First-principles data

low-density a-InGaZnO4 model with ρ = 4.75 g·cm⁻³, O atom (bonded to 1 In, 1 Ga and 1 Zn; 3.74 Å from the defect) at interstitial H (charge -1; as a hydroxyl; nearest metals Zn at 2.4 Å, Zn at 2.4 Å, Zn at 2.5 Å, Zn at 2.5 Å and Ga at 2.6 Å) by HSE06 on r²SCAN geometries (remark: such values missed their lab check; a learned potential made the glass; it may ionize in a larger cell; metals trap two of the electrons, and in HSE06 such forms are almost never as stable as charge +1) => ¹⁷O quadrupolar coupling constant C_Q 5.50 MHz